First-principles data

anion-first junction between MgCdTe2 and underlying In2PAs held at +0% strain; VASP (LAK) (remark: positive if it keeps its carrier in the second material); conduction band edge offset 1.17 eV
Ga3InAs4/GaAs heterostructure with a cation-first interface and +0% strain in GaAs; HSE06 with PBE spin-orbit shift and PBE potential alignment (remark: positive if it keeps its carrier in the second material); conduction band edge offset -0.245 eV
AlGa3As4/Ge with a cation-terminated interface at −1% strain; our DFT code (LDA) (remark: positive if it keeps its carrier in the second material); conduction band edge offset -0.0647 eV
Ga3InPAs3 on GaAs at −0.5% strain, cation first; VASP (LAK) (remark: positive if it keeps its carrier in the second material); conduction band edge offset -0.149 eV
Al2In2PAs3/AlGaAsSb heterostructure with a cation-first interface and +1.2% strain in AlGaAsSb; HSE06 with PBE spin-orbit shift and PBE potential alignment (remark: positive if it keeps its carrier in the second material); conduction band edge offset 0.162 eV